First-principles data

| Formula | Case | Functional | Remark | Thermochemical threshold energy at 0 K [eV] |
|---|---|---|---|---|
| gas-phase dissociative ionization e⁻ + AlH3(thf) → AlH3 + THF⁺ + 2 e⁻ | thf: tetrahydrofuran | r²SCAN-D4//ωB97X-D3(BJ) | not checked against measurements | 10.00 |